Calculated properties

Within r²SCAN+U+rVV10, LiCd₉Ti₄Cl₂₆ (R3, No. 146) is found to have a ρ of 3.68 g/cm^3, a signed distance to the hull of all other phases (positive above) of 51 meV atom⁻¹ and a DOS at EF of 0.13 per eV per atom.

Within r²SCAN+U, CdHfF6 (R-3) is found to have a ρ of 4.89 g/cm^3 and a signed distance to the hull of all other phases (positive above) of 22 meV atom⁻¹.

Within r²SCAN+rVV10, NiGeI (P4/nmm) is found to have a ρ of 6.64 g/cm^3, a signed distance to the hull of all other phases (positive above) of 513 meV atom⁻¹, a cohesive energy of the solid of 3.27 eV atom⁻¹ and a DOS at EF of 0.52 per eV per atom.

Within GGA-PBE, Ba₂ZrSnO₆ (Fm3̄m, No. 225) is found to have a ρ of 6.51 g/cm^3, a signed distance to the hull of all other phases (positive above) of -27 meV atom⁻¹ and a cohesive energy of the solid of 5.94 eV atom⁻¹.

Within r²SCAN, RbFeO₂ (Fd3̄m, No. 227) is found to have a ρ of 3.85 g/cm^3, a signed distance to the hull of all other phases (positive above) of 73 meV atom⁻¹ and a cohesive energy of the solid of 4.48 eV atom⁻¹.

Hf3S (I-4) was studied in r²SCAN+rVV10, where its ρ equals 12.71 g/cm^3, its signed distance to the hull of all other phases (positive above) equals 111 meV atom⁻¹, its cohesive energy of the solid equals 6.57 eV atom⁻¹ and its DOS at EF equals 0.63 per eV per atom.

Within GGA-PBE, BaTaO₂N (Pmc2₁, No. 26) is found to have a ρ of 8.35 g/cm^3, a signed distance to the hull of all other phases (positive above) of -40 meV atom⁻¹ and a cohesive energy of the solid of 6.68 eV atom⁻¹.

Within r²SCAN+rVV10, Rb₄AsTe₄ (P3, No. 143) is found to have a ρ of 4.15 g/cm^3 and a cohesive energy of the solid of 2.68 eV atom⁻¹.

Na₄Ni₃InO₈ (C2/m, No. 12) was studied in r²SCAN, where its ρ equals 5.08 g/cm^3, its signed distance to the hull of all other phases (positive above) equals 63 meV atom⁻¹, its cohesive energy of the solid equals 4.17 eV atom⁻¹ and its DOS at EF equals 0.28 per eV per atom.

PmPd2Bi (Fm-3m) was studied in r²SCAN, where its ρ equals 11.07 g/cm^3, its signed distance to the hull of all other phases (positive above) equals 111 meV atom⁻¹ and its DOS at EF equals 0.30 per eV per atom.

Within r²SCAN, Ca₂MgTl (Fm3̄m, No. 225) is found to have a ρ of 4.41 g/cm^3, a signed distance to the hull of all other phases (positive above) of 14 meV atom⁻¹, a cohesive energy of the solid of 2.32 eV atom⁻¹ and a DOS at EF of 0.46 per eV per atom.

Zr₂Co₃Sb₂ (P4̄m2, No. 115) was studied in r²SCAN, where its ρ equals 8.49 g/cm^3, its cohesive energy of the solid equals 4.82 eV atom⁻¹ and its DOS at EF equals 0.202 per eV per atom.

Within r²SCAN+rVV10, SrNi₃O₆ (Cm, No. 8) is found to have a ρ of 5.01 g/cm^3 and a cohesive energy of the solid of 4.92 eV atom⁻¹.

rhombohedral double perovskite Ba₂BiSbO₆ (NSP calculation) was studied in r²SCAN+rVV10, where its ρ equals 7.49 g/cm^3 and its cohesive energy of the solid equals 5.00 eV atom⁻¹.

Within r²SCAN, ThCoAl₂ (Cmcm, No. 63) is found to have a ρ of 7.75 g/cm^3, a signed distance to the hull of all other phases (positive above) of 32 meV atom⁻¹, a cohesive energy of the solid of 4.91 eV atom⁻¹ and a DOS at EF of 0.75 per eV per atom.

Within GGA-PBE, YCo₄As₃ (P4/mmm, No. 123) is found to have a ρ of 7.73 g/cm^3, a cohesive energy of the solid of 4.61 eV atom⁻¹ and a DOS at EF of 0.85 per eV per atom.

Within GGA-PBEsol, Be₃AlC₂ (P6₃/mmc, No. 194) is found to have a ρ of 2.62 g/cm^3.

Within r²SCAN+U, MnTaO3F (Pmn21) is found to have a ρ of 6.86 g/cm^3 and a signed distance to the hull of all other phases (positive above) of 40 meV atom⁻¹.

Within r²SCAN, Lu₃MgN (Pm3̄m, No. 221) is found to have a ρ of 8.86 g/cm^3, a cohesive energy of the solid of 4.71 eV atom⁻¹ and a DOS at EF of 0.70 per eV per atom.

Cu₄NiO₅ (Pmmn, No. 59) was studied in r²SCAN, where its ρ equals 6.53 g/cm^3, its signed distance to the hull of all other phases (positive above) equals 66 meV atom⁻¹ and its cohesive energy of the solid equals 4.22 eV atom⁻¹.

Within r²SCAN, NiSiN₂ (I2₁2₁2₁, No. 24) is found to have a ρ of 4.79 g/cm^3, a signed distance to the hull of all other phases (positive above) of 138 meV atom⁻¹ and a cohesive energy of the solid of 5.34 eV atom⁻¹.

Rb₅NaC₃₆F₆ (Pm, No. 6) (NSP calculation) was studied in r²SCAN+rVV10, where its ρ equals 2.87 g/cm^3 and its cohesive energy of the solid equals 6.70 eV atom⁻¹.

BrCl (Cmcm) was studied in optB86b-vdW, where its ρ equals 3.37 g/cm^3 and its signed distance to the hull of all other phases (positive above) equals -42 meV atom⁻¹.

Within r²SCAN, Sm2(O2)3 (R-3c) is found to have a ρ of 6.62 g/cm^3 and a signed distance to the hull of all other phases (positive above) of 144 meV atom⁻¹.